a-InGaZnO4, O atom (bonded to 1 In and 2 Ga; to 1 In, 2 Ga and 1 Zn without the defect; 2.96 Å from the defect) at an O vacancy (charge 0; the missing O was bonded to 1 In, 1 Ga and 1 Zn; nearest metals Zn at 1.7 Å, Ga at 1.7 Å, In at 2.5 Å, Ga at 2.6 Å and In at 2.9 Å) | LAK on r2SCAN geometries (remark: such values missed their lab check; a learned potential made the glass; includes a lasting rearrangement of the glass) | nuclear quadrupole coupling constant C_Q of ¹⁷O: 3.66 MHz